According to HSE06 on r2SCAN geometries, a Ga atom (neighbours O at 1.82, 1.85 and 1.88 Å; H at 1.57 Å; nearest metal Ga at 2.98 Å; 1.57 Å from the defect) at interstitial H (charge -1; as H on metal; nearest metals Ga at 1.6 Å, Ga at 2.3 Å, In at 2.5 Å, Ga at 3.0 Å and Ga at 3.2 Å) in InGaZnO4 (amorphous, quench rate = 270 K/ps) (remark: such values missed their lab check; a learned potential made the glass; usually not the lowest form at this charge) has a quadrupole coupling C_Q of ⁷¹Ga of -15.5 MHz and a field-gradient asymmetry η of 0.36.